Calculated properties

crystal & system & theory & remark & E_def,surf [eV] & E(adsorbate in adsorbed geometry) − E(relaxed free adsorbate) [eV] & interaction energy (E_int) of the distorted fragments, adsorbate and surface [eV] & Ec^nl contribution to E_ads [eV] \\
\hline
SiMe4 adsorbed on amorphous SiO2 with 4.1 OH per nm² & coverage 0.69 per nm², intact & r2SCAN+rVV10 & one small patch, and a learned potential made the glass; the surface is metastable, as it has a lower form & 0.02 & 0.04 & -0.69 & -0.40 \\